1. MoPt₂Au₂ intermetallic [P3̄m1]: PBEsol formation energy -0.09 eV per atom
2. PbCdSe₂ (lead cadmium selenide) [Pmc2₁]: r²SCAN0 computed smallest direct gap 3.225 eV
3. RuPt2 [P-3m1]: r2SCAN bulk modulus 290 GPa
4. D022 Pd₃V [I4/mmm]: HSE06 (remark: without LO-TO splitting) highest zone-center phonon frequency 217 cm⁻¹
5. Hg₃PbTeSe₃ [Cm]: PET-OMat-S (machine-learned potential) (remark: without LO-TO splitting) highest zone-center phonon frequency 150 cm⁻¹
6. V6Nb [R-3]: MACE-MPA-0 (machine-learned potential) bulk modulus 163 GPa
7. La₂Pd₂Sn intermetallic [Immm]: r2SCAN volume 24.4 Å³ per atom
8. TaPt₂ intermetallic [Cmcm]: PBEsol electron-phonon coupling constant λ 0.352, electrons' mean free path at 300 K 8.049 nm